DFT results

When strontium lanthanum gallate (I4mm) is calculated with DFT (PBEsol), the electron band mass is 0.64 m_e.

When ordered Sc0.75In0.25N (Pm-3m) is calculated with PBE+D2, the electron band mass is 0.31 m_e.

We ran WC on ordered Sn0.25Ge0.75Se2 (P-4) and found that its electron band mass is 0.34 m_e.

We ran optB88-vdW on GeHf5N8 (Pm) (remark: doubtful) and found that its electron band mass is 0.44 m_e.

When MgCdZn2O4 (Amm2) (biaxial ε∥ = -1.2%, (001) plane) is calculated with PBEsol+D3, the electron band mass is 0.18 m_e.

When ordered SnS1.5Se0.5 (P3m1) is calculated with r2SCAN+rVV10, the electron band mass is 0.35 m_e.

We ran revPBE on A-type Y2O3 (P-3m1) (+1% biaxial strain in the (0001) plane) and found that its electron band mass is 0.81 m_e.

We ran SCAN on Na2CuF4 (P21/c) (+3% uniaxial strain along [010]) (remark: doubtful) and found that its electron band mass is 6.61 m_e.

We ran DFT (PBE) on rhombohedral aluminum carbide (R-3m) and found that its electron band mass is 0.35 m_e.

We ran PBE+U on titanium dioxide (Fd-3m) (biaxial ε∥ = +1.2%, (001) plane) and found that its electron band mass is 1.15 m_e. Experiment gives unstrained TiO2 (anatase, I41/amd) an electron mass of 1 m_e (smallest effective mass, slightly oxygen-deficient).

We ran DFT-LDA on α-cristobalite SiO2 (P41212) (+3% biaxial strain in the (110) plane) and found that its electron band mass is 0.55 m_e. Experimentally, SiO2 (amorphous) has an electron mass of 0.5 m_e (film, tunnelling effective mass, thermally grown thin oxide, Fowler-Nordheim tunnelling).

When Sc2Ge2Te5 (P-3m1) (-3% (0001) biaxial strain, out-of-plane dimension fixed) is calculated with rVV10, the electron band mass is 0.59 m_e.

When ordered AlAs0.5Sb0.5 (Pmn21) is calculated with GLLB-SC, the electron band mass is 0.35 m_e.

When ordered MoSe0.75S1.25 (Cm) (biaxial ε∥ = -1.2%, (100) plane) is calculated with r2SCAN+D3(BJ) (remark: doubtful), the electron band mass is 0.56 m_e.

We ran PBE+D3(BJ) on W3MoS4Se4 (Cm) (biaxial ε∥ = +1.6%, (100) plane) (remark: doubtful) and found that its electron band mass is 0.63 m_e.

When CdZrN2 (R-3m) is calculated with DFT (PBE) (remark: doubtful), the electron band mass is 0.23 m_e.

We ran DFT (PBEsol) on Li2TaNbO6 (R-3) and found that its electron band mass is 0.60 m_e.

When an isolated sheet of nickel metavanadate (ε_biax = +0.5% in plane) is calculated with PBEsol+U, the electron band mass is 1.16 m_e.

We ran DFT (PBE) on AlGa2PAs2 (Imm2) and found that its electron band mass is 0.07 m_e.

We ran DFT (PBEsol) on K3TaO8 (I-42m) (biaxial ε∥ = +0.8%, (001) plane) and found that its electron band mass is 1.50 m_e.

We ran DFT (PBE) on BaAg2ZrTe4 (Cmm2) (+1% uniaxial strain along [010], other dimensions held) and found that its electron band mass is 0.52 m_e.

When ordered Ge0.3Si0.7 (Cm) (uniaxially strained by -2.4% along [010], zero transverse strain) is calculated with DFT (PBE) (remark: doubtful: the gap is so narrow that the bands may be inverted), the electron band mass is 0.25 m_e.

When Lu2YAlO6 (I4/m) (keeping the Lu2ScAlO6 lattice) is calculated with DFT (PBE), the electron band mass is 1.01 m_e.

When BaSr2TiCrO8 (R3m) is calculated with DFT (PBEsol) (remark: doubtful), the electron band mass is 5.66 m_e.

When Sc3BN4 (Pm) (9 GPa) is calculated with r2SCAN meta-GGA, the electron band mass is 0.88 m_e.

When SrPbTi2O6 (P4/mmm) ([001] axis strained uniaxially by -1%) is calculated with DFT (PBE) (remark: doubtful), the electron band mass is 0.65 m_e.

We ran r2SCAN meta-GGA on SiCO4 (P21) and found that its electron band mass is 0.55 m_e.

We ran GFN1-xTB (tight binding) on WMo3S2Se6 (Cm) (-4.5% (100) biaxial strain, out-of-plane dimension fixed) (remark: doubtful: it relaxed to a cell whose proportions differ from the given one's by over 8%) and found that its electron band mass is 0.60 m_e.

When CsCuO2 (Cmcm) (biaxial ε∥ = -1.5%, (001) plane) is calculated with DFT (PBEsol) (remark: doubtful), the electron band mass is 5.12 m_e.

When BiTeF (P63mc) is calculated with r2SCAN+D3(BJ), the electron band mass is 0.29 m_e.

We ran DFT-LDA on 10H-ZnS (P63mc) (+3% biaxial strain in the (10-10) plane) and found that its electron band mass is 0.14 m_e. In experiments on unstrained ZnS (phase not stated), the electron mass is 0.28 m_e (300 K).

When CdMg3SSe3 (R3m) is calculated with DFT (PBEsol), the electron band mass is 0.18 m_e.